DFT results

Q: What does rev-vdW-DF2 give for the band of the antisymmetric C-H stretch of CH3 bonded to Si (6 modes per cell) at the reacting site before the step O-SiMe3* + ZnEt2 → O-ZnEt* + SiMe3Et (earlier: SiMe3(NMe2) binds at O-H and loses NMe2 as HNMe2) on hydroxyl-terminated α-Al₂O₃(0001) (15.3 μ-OH/nm²) (1.4 nm² surface cell) (remark: not checked against measurements)?
A: The infrared intensity (per cell, field normal to the surface) is 30 km/mol.

Q: What does DFT (PBEsol) give for the band of the symmetric C-H stretch of CH3 bonded to C (3 modes per cell) at the reacting site after the step N-H* + Hf(NEtMe)4 → N-Hf(NEtMe)3* + HNEtMe on (2×1)-reconstructed Si(100) surface with each dimer capped by one NH₂ and one H and all NH₂ on the same side of the row (1.2 nm² surface cell) (remark: not checked against measurements; the product may have lower forms)?
A: The infrared intensity (per cell, field normal to the surface) is 18 km/mol.

Q: What does r2SCAN+rVV10 give for the band of the Co-C stretch of CH bonded to two C and Co (one mode per cell) at the reacting site after the step CoCp(CO)2 → Co(C5H5)(CO)* + CO* on bare (110)-oriented Mo (1.1 nm² surface cell) (remark: not checked against measurements; the product may have lower forms)?
A: The infrared intensity (per cell, field normal to the surface) is 0.4 km/mol.

Task: estimate the DFT (PBEsol) result for the band of the Si-N stretch of NH2 bonded to Hf and Si (4 modes per cell) at the reacting site after the step N-HfCl3* + NH3 → N-HfCl2(NH2)* + HCl (earlier: HfCl4 binds at N-H and loses Cl as HCl) on β-Si3N4(0001) with 6.0 NH2 and 6.0 NH per nm² (1.5 nm² cell) (remark: not checked against measurements; the product may have lower forms; less sure, as it couples to atoms that were held).
Answer: infrared intensity (per cell, field normal to the surface) 31 km/mol

Q: What does rev-vdW-DF2 give for the band of the O-H stretch of weakly hydrogen-bonded OH bonded to Si (one mode per cell) at the reacting site before the step O-SiMe3* + MgCp2 → O-Mg(C5H5)* + Si(C5H5)Me3 (earlier: SiMe3(NMe2) binds at O-H and loses NMe2 as HNMe2) on hydroxylated (101) face of α-cristobalite SiO₂ with 4.9 OH nm⁻² present as single silanols (1.6 nm² surface cell) (remark: not checked against measurements)?
A: The infrared intensity (per cell, field normal to the surface) is 1.2 km/mol.

Task: estimate the DFT (PBEsol) result for the band of the S-H stretch of hydrogen-bonded SH2 bonded to Zn (the lower in wavenumber of 2 such; one mode per cell) at the reacting site before the step S-H* + HfCl4 → S-HfCl3* + HCl on zinc-blende ZnS(110), with one H2S for each top Zn, a third of them split into SH and H (1.2 nm² cell) (remark: not checked against measurements).
Answer: infrared intensity (per cell, field normal to the surface) 0.5 km/mol

Task: estimate the DFT (PBEsol) result for the band of the symmetric Hf-Cl stretch of Cl bonded to Hf and Rh (one mode per cell) at the reacting site after the step HfCl4 → HfCl3* + Cl* on bare (111)-oriented Rh (1.0 nm² surface cell) (remark: not checked against measurements; the product may have lower forms).
Answer: infrared intensity (per cell, field normal to the surface) 1.9 km/mol

Task: estimate the r2SCAN+rVV10 result for the band of the O-H stretch of hydrogen-bonded OH bonded to two Hf (the lower in wavenumber of 2 such; one mode per cell) at the reacting site after the step O-H* + O-HfCl3* → (O)2HfCl2* + HCl (earlier: HfCl4 binds at O-H and loses Cl as HCl; one surface proton had also moved) on (001) facet of monoclinic HfO₂ hydroxylated to 7.6 bridging OH sites per nm² (1.1 nm² surface cell) (remark: not checked against measurements; the product may have lower forms).
Answer: infrared intensity (per cell, field normal to the surface) 1.2 km/mol

Task: estimate the r2SCAN+rVV10 result for the band of the Ir-C stretch of CH3 bonded to Ir (one mode per cell) at the reacting site before the step Me* → CH2* + H* (earlier: Me is adsorbed alone) on bare (111)-oriented Ir (1.0 nm² surface cell) (remark: not checked against measurements).
Answer: infrared intensity (per cell, field normal to the surface) 0.1 km/mol

Task: estimate the r2SCAN+rVV10 result for the band of the O-H stretch of OH bonded to three Ti (one mode per cell) at the reacting site before the step O-H* + SiMe3(NMe2) → O-SiMe3* + HNMe2 on TiN(111) with a full next-N-site layer of O, one in three of them bearing H (0.9 nm² surface cell) (remark: not checked against measurements; an idealized termination).
Answer: infrared intensity (per cell, field normal to the surface) 44 km/mol

Task: estimate the r2SCAN+rVV10 result for the band of the bend of SH bonded to Ge and Hf (the lower in wavenumber of 2 such; one mode per cell) at the reacting site after the step S-H* + HfCl4 → S-HfCl3* + HCl on (2×1)-reconstructed Ge(100) surface with each dimer capped by one SH and one H and all SH on the same side of the row (1.3 nm² surface cell) (remark: not checked against measurements; the product may have lower forms).
Answer: infrared intensity (per cell, field normal to the surface) 0.1 km/mol

Q: What does DFT (PBEsol) give for the band of the In-O stretch of OH bonded to In and Zn (mixed with the Al-O stretch of O bonded to Al, Ga and In; Ga-O stretch of O bonded to Al, Ga and In; 2 modes per cell) at the reacting site after the step O-H* + O-AlMe2* → (O)2AlMe* + CH4 (earlier: AlMe3 monomer binds at O-H and loses Me as CH4) on amorphous InGaZnO₄ slab bearing 6.9 OH per square nanometer of surface (1.2 nm² surface cell) (remark: not checked against measurements; one small patch, and a learned potential made the glass; another conformer than in r2SCAN+rVV10; the product may have lower forms)?
A: The infrared intensity (per cell, field normal to the surface) is 28 km/mol.

Q: What does rev-vdW-DF2 give for the band of the rock of CH3 bonded to N (the 3rd highest in wavenumber of 3 such; 2 modes per cell) at the reacting site after the step SiMe3(NMe2) → SiMe3* + NMe2* on clean MgO(100) (1.4 nm² surface cell) (remark: not checked against measurements; the product may have lower forms)?
A: The infrared intensity (per cell, field normal to the surface) is 0.0 km/mol.

Q: What does DFT (PBEsol) give for the band of the Si-P stretch of PH2 bonded to Si (mixed with the motion of the slab's own bonds; one mode per cell) at the reacting site after the step PH3(g) → PH2* + H* (at the two atoms of one dimer (bare Si and bare Si)) on clean Si0.75Ge0.25(001)-2×1 (2.4 nm² cell) (remark: not checked against measurements; the product may have lower forms; rough, from few k-points)?
A: The infrared intensity (per cell, summed over both in-plane directions) is 8.3 km/mol.

Task: estimate the rev-vdW-DF2 result for the band of the wag of NH2 bonded to Al (mixed with the rock of NH2 bonded to Al; Al-N stretch of NH2 bonded to Al; the highest in wavenumber of 4 such; one mode per cell) on NH₂/NH₃-terminated AlN(0001) (3:1 ratio, all surface Al atoms capped) (1.0 nm² surface cell) (remark: not checked against measurements; the slab has an unscreened polarization field).
Answer: infrared intensity (per cell, field normal to the surface) 8.7 km/mol

Q: What does r2SCAN+rVV10 give for the band of the Zn-O stretch of O bonded to Hf and Zn (mixed with the Zn-O stretch of OH bonded to Hf and Zn; one mode per cell) at the reacting site after the step O-H* + HfCl4 → O-HfCl3* + HCl on hydroxylated w-ZnO(0001) with a bridging OH density of 5.6 nm⁻² (1.1 nm² surface cell) (remark: not checked against measurements; the slab has an unscreened polarization field; the product may have lower forms)?
A: The infrared intensity (per cell, field normal to the surface) is 17 km/mol.